1. 180-degree domain wall lying in the (100) plane of tetragonal BaTiO₃, ε_11 = ε_22 = -0.5%, P ∥ x_3: DFT (r2SCAN) (remark: not checked against measurements; the domains themselves are metastable; the step's two ends differ) ΔE‡ for a one-step displacement of the whole domain wall, per wall area 61.2 mJ/m²